formula; theory; remark; trap level E_t − E_v (1+/0) [eV]; donor ionization energy (1+/0) [eV]; Fermi-level position of the +1/0 charge-state transition, with the vacuum level as zero [eV]; acceptor ionization energy (0/1-) [eV]; trap depth E_c − E_t (0/1-) [eV]; Fermi-level position of the 0/-1 charge-state transition, with the vacuum level as zero [eV]
single-atom Cl adsorbate on free-standing penta-PdSe₂ monolayer; r2SCAN+rVV10; such values missed their lab check; -0.22; 1.83; -5.84; 1.08; 0.54; -4.54